At the PET-OMat-S (machine-learned potential) level, GeSi8C [R3m, no. 160] shows an atomic volume of 19 Å³/atom.